{"compound": "AlN2Ti", "space_group": "I41/amd, no. 141", "system": "I_i, I replaces N and the displaced N goes off-lattice (lowest-energy site), neighbours 3 Al/3 Ti/11 N", "method": "r2SCAN", "remark": "rough, from a coarse k-mesh", "relaxation volume [Å³]": 35.0}
{"compound": "hexagonal lanthanum sesquioxide", "system": "N_O–Zr_La center, lowest-energy configuration for each charge state", "method": "DD-r²SCAN", "remark": "not checked against measurements", "relaxation volume (charge 0) [Å³]": -3.7, "slope of the formation energy with tensile biaxial strain in the (001) plane (charge 0) [meV/%]": 83, "slope of the formation energy with tensile strain under uniaxial stress along [100] (charge 0) [meV/%]": 16}
{"compound": "cubic yttrium sesquioxide", "space_group": "Ia-3, no. 206", "system": "Al_Y–N_O center, lowest-energy configuration for each charge state", "method": "r2SCAN", "remark": "not checked against measurements", "relaxation volume (charge 0) [Å³]": -10.3}
{"compound": "rhombohedral lanthanum aluminium oxide", "system": "N_O–H_i center, lowest-energy configuration for each charge state", "method": "HSE06", "remark": "rough, as the host's stress is far from linear; not checked against measurements", "relaxation volume (charge 0) [Å³]": 5.2, "slope of the formation energy with tensile biaxial strain in the (001) plane (charge 0) [meV/%]": -96, "slope of the formation energy with tensile strain under uniaxial stress along [100] (charge 0, minimum over orientations) [meV/%]": -69, "slope of the formation energy with tensile strain under uniaxial stress along [100] (charge 0, maximum over orientations) [meV/%]": 39}
{"compound": "aluminium nitride", "system": "Li_Al–Mg_Al center, lowest-energy configuration for each charge state", "method": "r2SCAN", "remark": "the pair may not be bound; not checked against measurements", "relaxation volume (charge -2, Fermi level at the valence band top) [Å³]": 8.5, "relaxation volume (charge -2, Fermi level at the conduction band bottom) [Å³]": -5.0, "slope of the formation energy with tensile biaxial strain in the (001) plane (charge -2, Fermi level at the valence band top) [meV/%]": -468, "slope of the formation energy with tensile strain under uniaxial stress along [100] (charge -2, Fermi level at the valence band top, minimum over orientations) [meV/%]": -169, "slope of the formation energy with tensile strain under uniaxial stress along [100] (charge -2, Fermi level at the valence band top, maximum over orientations) [meV/%]": -166}
{"compound": "elemental silicon", "system": "Al_Si–v_Si center, lowest-energy configuration for each charge state", "method": "DD-r²SCAN", "remark": "the spin is unsure", "relaxation volume (charge -1, Fermi level at the valence band top) [Å³]": -19.9, "relaxation volume (charge -1, Fermi level at the conduction band bottom) [Å³]": -17.2, "slope of the formation energy with tensile biaxial strain in the (001) plane (charge -1, Fermi level at the valence band top) [meV/%]": 155, "slope of the formation energy with tensile strain under uniaxial stress along [110] (charge -1, Fermi level at the valence band top, minimum over orientations) [meV/%]": 11, "slope of the formation energy with tensile strain under uniaxial stress along [110] (charge -1, Fermi level at the valence band top, maximum over orientations) [meV/%]": 134}
{"compound": "zinc-blende InP", "space_group": "F-43m", "system": "interstitial C, in the lowest form on its migration path", "method": "r2SCAN", "remark": "a rival form or path lies close; this method missed its lab check", "relaxation volume (charge +2, Fermi level at the valence band top) [Å³]": 24.3, "relaxation volume (charge +2, Fermi level at the conduction band bottom) [Å³]": 51.6}
{"compound": "zinc monoselenide", "system": "Au_Zn, lowest-energy configuration for each charge state", "method": "DD-r²SCAN", "remark": "not checked against measurements", "relaxation volume (charge -1, Fermi level at the valence band top) [Å³]": 5.5, "relaxation volume (charge -1, Fermi level at the conduction band bottom) [Å³]": -5.7, "slope of the formation energy with tensile biaxial strain in the (001) plane (charge -1, Fermi level at the valence band top) [meV/%]": -19, "slope of the formation energy with tensile strain under uniaxial stress along [110] (charge -1, Fermi level at the valence band top) [meV/%]": -10}
{"compound": "baddeleyite-type hafnium(IV) oxide", "system": "In_Hf–Li_i center, lowest-energy configuration for each charge state", "method": "r2SCAN", "remark": "not checked against measurements", "relaxation volume (charge 0) [Å³]": 5.8, "slope of the formation energy with tensile biaxial strain in the (001) plane (charge 0) [meV/%]": -76, "slope of the formation energy with tensile strain under uniaxial stress along [100] (charge 0) [meV/%]": -56}
{"compound": "alpha-quartz SiO2", "space_group": "P3221", "system": "Ga on Si's site next to Mg on Si's site, in its lowest form at each charge", "method": "HSE06", "remark": "depends on the cell's size; not checked against measurements", "relaxation volume (charge -1, Fermi level at the valence band top) [Å³]": 36.2, "relaxation volume (charge -1, Fermi level at the conduction band bottom) [Å³]": 19.3, "slope of the formation energy with tensile biaxial strain in the (001) plane (charge -1, Fermi level at the valence band top) [meV/%]": -197, "slope of the formation energy with tensile strain under uniaxial stress along [100] (charge -1, Fermi level at the valence band top, minimum over orientations) [meV/%]": -124, "slope of the formation energy with tensile strain under uniaxial stress along [100] (charge -1, Fermi level at the valence band top, maximum over orientations) [meV/%]": -40}
{"compound": "θ-tantalum(III) nitride", "space_group": "P-6m2, no. 187", "system": "Au_Ta–v_Ta center, at the lowest point of the migration energy curve", "method": "r2SCAN", "remark": "a rival form or path lies close; not checked against measurements", "relaxation volume [Å³]": -0.2}
{"compound": "zinc monoxide", "system": "Cu_Zn–S_O center, lowest-energy configuration for each charge state", "method": "HSE06", "remark": "not checked against measurements", "relaxation volume (charge +1, Fermi level at the valence band top) [Å³]": 12.4, "relaxation volume (charge +1, Fermi level at the conduction band bottom) [Å³]": 15.0, "slope of the formation energy with tensile biaxial strain in the (001) plane (charge +1, Fermi level at the valence band top) [meV/%]": -155, "slope of the formation energy with tensile strain under uniaxial stress along [100] (charge +1, Fermi level at the valence band top, minimum over orientations) [meV/%]": -70, "slope of the formation energy with tensile strain under uniaxial stress along [100] (charge +1, Fermi level at the valence band top, maximum over orientations) [meV/%]": -30}